* As₃InRh₄Sr₂ in C222, Ru_Rh defect (site 2 of 3), sublattice concentration 1/12: MACE-MPA-0 (machine-learned potential) substitution energy 0.36 eV
* Cu₃SbTe₄ in I4̄2m, Zn_Cu defect (site 2 of 2), sublattice concentration 1/12: PET-MAD-S 1.6 (machine-learned potential) substitution energy -0.62 eV
* AuNb₆Rh in Pm3̄, Pt_Au defect, sublattice concentration 1/4: optB86b-vdW (remark: doubtful: it includes the strain energy of another functional's geometry) substitution energy -1.12 eV
* MgAg2Zn in Fm-3m, Ga substituting for Mg, 1 in 8: PBEsol substitution energy 0.52 eV
* ZrRh5Si in P4/mmm, Fe substituting for Rh (11-fold site), 1 in 20: PBEsol substitution energy 0.76 eV
* tetragonal BaO₄W, Bi_Ba defect, sublattice concentration 1/4: r2SCAN substitution energy 7.19 eV
* BiIn in P6̄m2, Ge_In defect, sublattice concentration 1/18: LDA (remark: doubtful) substitution energy 0.47 eV
* YGe2NbO8 in I-4m2, Si substituting for Ge (site 1 of 2), 1 in 8: r2SCAN (remark: doubtful) substitution energy -3.60 eV
* Co2AlSi2 in P-3m1, Ir substituting for Co, 1 in 18: PET-OMat-S (machine-learned potential) substitution energy 0.08 eV
* β-AuTi₃ in Pm3̄n, Ir_Au defect, sublattice concentration 1/8: SevenNet-l3i5 (machine-learned potential) substitution energy -0.93 eV
* Mg₂ScZn in I4/mmm, La_Sc defect, sublattice concentration 1/10: PET-OMAD-S (machine-learned potential) substitution energy 0.54 eV
* YSc2Al in P4mm, Sn substituting for Al, 1 in 8: r²SCAN+rVV10 substitution energy -0.55 eV